Computed values

Mn2FePd3Ni6 (space group No. 38), neutral point defect Mn_Pd (next to 2 Fe, 2 Mn, 6 Ni and 2 Pd), 24-atom cell, μi = μi(pure element) / GGA-PBEsol / ΔEf: 0.63 eV
MgY2Pd3Al4 (space group P-4m2), neutral Pd vacancy (8-fold site), 40-atom cell, from the pure elements / LAK (remark: doubtful: it includes the strain energy of another functional's geometry) / ΔEf: 2.85 eV